DFT results

HSEsol predicts that tetragonal cesium silver indium bromide (Cs2AgInBr6) (P4/mmm) has a net magnetic moment μ of 0.0 μB per atom.

r²SCAN+rVV10 gives wurtzite lithium chloride a calculated minimum direct band gap of 6.65 eV. Measurements on LiCl (NaCl structure, Fm-3m) find a band gap of 9.5 eV (approximate value).

DFT-r2SCAN gives cubic Co3Mn5Sb4 (P-43m) (metal: Li, role: anode) an average voltage vs. Li down to 0.05 V of 0.88 V, a lithium storage capacity with a lower cutoff voltage of 0.05 V of 343 mAh/g and a volume expansion on discharge to 0.05 V vs. Li metal of 103 %.

DFT-r2SCAN gives monoclinic OsRhLi4O6 (C2/m) a calculated minimum direct band gap of 0.68 eV.

DFT-PBE gives rhombohedral Be7Cr6 (R-3m) an E_form of -0.1 eV atom⁻¹.

DFT-HSE06 predicts that monoclinic Be2BrCl3 (Pc) has a calculated minimum direct band gap of 7.48 eV, a crystallographic density D_x of 2.47 g/cm^3 and an energy relative to competing phases of 39 meV per atom.

DFT-r2SCAN predicts that tetragonal LiNaS (P4/nmm) has a modulus of rigidity of 26.3 GPa and an elastic modulus (E) of 64 GPa.

r²SCAN+rVV10 predicts that tetragonal MgBaSi2O6 (I4/mmm) (no spin) has a volume of 14 Å3/atom.

LDA against the same mixture predicts that hexagonal Hf5Si3 (P63/mcm) (compare: mixture) has an energy above the competing phase assemblage in the local-density approximation of 35 meV per atom.

DFT-r2SCAN gives monoclinic ReCrCa2O6 (P21/c) an E_form of -2.6 eV atom⁻¹.

DFT-r2SCAN gives NaBaH3 (I4/mcm) a calculated band gap of 2.9 eV.

r²SCAN+rVV10 predicts that rhombohedral Tc2CoNiO6 (R-3) has an E_form of -1.5 eV atom⁻¹.